Computed values

La3BiSe2 in P-3m1, No. 164, (10-10)-oriented surface, film 7.6 angstroms in thickness by r²SCAN (remark: doubtful: the gap is so narrow that the bands may be crossed or inverted) → computed bandgap 0.0 eV
Zr4Pt4Si3Ge in Pm by PET-OMat-S (machine-learned potential) → polycrystalline shear wave velocity 2.868 km s⁻¹, Debye temperature (elastic) 372.1 K
BiSbSeTe2 in Cm, No. 8, 2D sheet, 2-layer-thick film by vdW-DF (remark: doubtful) → ionization potential (IP) 5.0 eV
Mg2Hg2TeSe3 in Pm by PBEsol → atomic volume 29 Å3/atom
Mg3SnSe4 in I-42m, (100) surface, 6.1 Å film by HSEsol → ionization potential (IP) 5.8 eV
TiRuIrAl in F-43m, No. 216 by MACE-MPA-0 (machine-learned potential) → atomic volume 14 Å3/atom
SrAu5Zn, (100) thin film, ~11 Å thick, outermost Au replaced by Ag by HSE06 → density of electronic states g(E) within roughly 0.2 eV on either side of the Fermi level 0.324 states/eV per atom
GaAl2P2Sb in Cm, (010) surface, 8.0 Å film by r²SCAN+SOC → computed bandgap 1.4 eV
BaFe2Se4 in I4/m, No. 87, (101)-oriented surface, film 4.3 angstroms in thickness by r²SCAN (remark: not the ground state; doubtful) → workfunction 4.5 eV
Mg3Y4Ru2 in P2/m, No. 10, (110)-oriented surface, film 3.4 angstroms in thickness by SG4 (remark: doubtful: it includes the strain energy of another functional's geometry) → E_surf 1.2 J m⁻²
Pb2SeS in P4/mmm, No. 123, Cl substitutional on Se (Cl_Se), +0.75% biaxial strain in the (001) plane, 1/8 doping by PBEsol → cell parameter a 4.281 Å, c-axis lattice parameter 5.993 Å, average nearest-neighbor distance at the 6-coordinate dopant site 3.084 Å, volumetric strain based on volume per atom -0.029 %
Nb5WMn4 in P4/mmm, No. 123, (110)-oriented surface, film 8.7 angstroms in thickness by r²SCAN → workfunction 4.5 eV